the (010) ZrTiSi2 surface (space group Pmc21, no. 26) (10.3 Å thick layer) was studied in PET-OMAD-S (machine-learned potential), where its surface energy equals 2.33 J/m2.
the (11-20) SrGeTeS6 surface (space group P312, no. 149) (12.7 Å thick layer) was studied in r2SCAN meta-GGA (remark: doubtful: the cells may differ in a second way, such as a distortion that only some of them made, so their differences needn't come from the stated change), where its electron affinity equals 4.68 eV.
Within PET-OMat-S (machine-learned potential), the (100) YNi2P2 surface (space group I4/mmm, no. 139) (3.8 Å thick layer) is found to have a surface energy of 1.39 J/m2.
Within GGA-PBEsol, the (100) B3NP2 surface (space group Imm2, no. 44) (9.0 Å thick layer) is found to have a surface energy of 1.28 J/m2.
Within GGA-PBE, a slab cut parallel to the (001) plane of NbB (about 8 Å thick, with molybdenum in place of the outermost niobium) is found to have a density of states within about 0.2 eV of the Fermi level of 0.610 states/eV per atom.
Within GGA-PBE, VMoH (space group Cm, no. 8) is found to have a lattice constant a of 4.467 Å, a lattice constant b of 3.151 Å, a lattice constant c of 4.514 Å, a density of 7.729 g/cm³, a mean distance to the nearest neighbour of 1.797 Å and a β of the conventional cell of 90.07 °.
A neutral C-on-Si antisite (site 2 of 3) in 6H-SiC (space group P63mc) (48-atom cell) was studied in r2SCAN meta-GGA, where its calculated widest gap near the Fermi level equals 2.158 eV and its calculated gap between filled and empty levels equals 2.158 eV. In experiments on undoped SiC (6H, P63mc), the band gap is 3.03 eV.
the (110) zinc-blende GaN surface (11.3 Å thick layer) was studied in BLYP (remark: doubtful: it includes the strain energy of another functional's geometry), where its surface energy equals 1.52 J/m2.
Within r2SCAN meta-GGA, the (001) ZrTi4N5 surface (space group Immm, no. 71) (22.7 Å thick layer) is found to have a calculated band gap of 0.00 eV.
A neutral In vacancy (8-fold site) in In5Bi (space group R-3m) (24-atom cell) was studied in GGA-PBE, where its mean outward shift of the defect site's first shell of neighbours equals -0.304 Å and its largest shift of a host atom equals 0.475 Å.
the (110) CoTi surface (space group Pm-3m, no. 221) (16.6 Å thick layer) was studied in RPBE (remark: doubtful: it includes the strain energy of another functional's geometry), where its surface energy equals 1.71 J/m2.
the (001) rock-salt CaS surface (space group Fm-3m, no. 225) (8.5 Å thick layer) was studied in GGA-PBE, where its ionization energy equals 4.84 eV.